the product complex of the gas-phase ligand exchange SnH3Cl + AlH3 → SnH4 + AlH2Cl (singlet) was studied in PW6B95-D3(BJ)//ωB97X-D3(BJ) (remark: not checked against measurements), where its relative enthalpy at 298 K (vs. separated reactants) equals -107.8 kJ/mol. Within r2SCAN-D4//ωB97X-D3(BJ), the reactant complex of the gas-phase ligand exchange Sn(N(CH3)2)4 + Zn(C2H5)2 → Sn(N(CH3)2)3(C2H5) + Zn(N(CH3)2)(C2H5) (singlet spin state) (remark: not checked against measurements) is found to have a relative enthalpy at 298 K (vs. separated reactants) of -51.7 kJ/mol.